* YAlIn2N4 (P-42m): HSE06 hybrid DFT theoretical lowest direct band-gap energy E_dir 2.357 eV, hole effective mass mh* harmonically averaged over directions 1.015 m0
* InGa2Al2Sb5 (indium gallium aluminum antimonide) (Cm, no. 8): evGW@r2SCAN theoretical lowest direct band-gap energy E_dir 1.358 eV
* Al3Ga2P4As (Imm2, no. 44), biaxially strained by -1.2% in the (010) plane: HSE06 hybrid DFT theoretical lowest direct band-gap energy E_dir 2.131 eV
* ZnO (zinc oxide) (R3m, no. 160): PBE0 theoretical lowest direct band-gap energy E_dir 3.175 eV; vs experiment: ZnO (wurtzite, P63mc): band gap = 3.4 eV (300 K)